tetragonal Sc₂TiMnSi₂ [P4̄m2] by MS0 (remark: doubtful: it includes the strain energy of another functional's geometry) → formation enthalpy -0.59 eV per atom
orthorhombic TiV₃O₈ [C222] by PBEsol (remark: doubtful: the cell and its end members may not have kept one structure) → energy relative to the composition-weighted average of TiO₂ and VO₂ in their I41/amd forms 15.94 meV/atom
tetragonal ScRhPtIn(100) [I4̄m2], 10.7 Å film by HSE06 → electron work function 3.93 eV
monoclinic ScTi₅N₆ [C2/m], C dopant on a N site (C_N) (site 2 of 2), 1 in 24 by PBEsol → mean density of states in a window of roughly ±0.4 eV centred on E_F 0.367 states/eV per atom
MgZn7S7Se [P3m1], As substituting for S (site 6 of 7), 1 in 21 by PET-OMat-S (machine-learned potential) → ΔE_sub 2.25 eV
tetragonal Rh₅AgIn₄(101) [P4/mmm], 9.4 Å film by r²SCAN+rVV10 → surface energy 2.24 J/m^2
monoclinic Pd₅Au [C2/m], neutral Au antisite on the Pd site (Au_Pd) (site 3 of 3), 36-atom cell, Au-rich by r²SCAN+SOC (remark: doubtful: it includes the strain energy of another functional's geometry) → E_form -0.22 eV
Be3HgS4 [P-43m] by MACE-MPA-0 (machine-learned potential) → shear modulus (VRH average) 36.45 GPa, Young's modulus (Voigt–Reuss–Hill average) 93.69 GPa, C11 107.7 GPa, C12 55.28 GPa, C44 45.47 GPa, polycrystalline Poisson's ratio ν (Hill average) 0.285
cubic Sr₃MgP [Pm3̄m] by optB88-vdW → mean density of states in a window of roughly ±0.4 eV centred on E_F 0.810 states/eV per atom
YAlSi [P31m], neutral O interstitial, 27-atom cell by r²SCAN-L → mean density of states in a window of roughly ±0.4 eV centred on E_F 0.400 states/eV per atom
perovskite NaCoF₃(100), 11.2 Å film by HSE06 (remark: not the ground state) → E_vac − E_VBM 6.88 eV
PtCu3 [Pm-3m], Cr substituting for Cu, 1 in 24 by r2SCAN → lattice parameter along the a axis 3.692 Å, mean dopant–neighbour distance over the 12 closest atoms 2.632 Å, change in cell volume per atom 0.731 %
hexagonal BaAl₄O₇ [P6₃/m] by HSE06 → shear modulus (VRH average) 93.94 GPa, Young's modulus (Voigt–Reuss–Hill average) 237.2 GPa, C11 295.1 GPa, C12 127.5 GPa, C13 78.20 GPa, C33 341.6 GPa
tetragonal NiB [I4₁/amd] by r²SCAN+rVV10 → mean density of states in a window of roughly ±0.2 eV centred on E_F 0.545 states/eV per atom
rhombohedral KIrS₂(112̄0) [R3̄m], 5.6 Å film by r²SCAN+D3(BJ) → electron work function 3.54 eV
orthorhombic Fe₅Pt₄Ni(110) [Pmmm], 8.6 Å film by HSE06 → net spin moment 1.88 μB/atom